Computed values

- La4SeS2 (space group R-3m, #166), face: (1 0 7): r2SCAN surface energy of the lowest termination of (107) 0.63 J/m², work function of the lowest termination of (107) 2.45 eV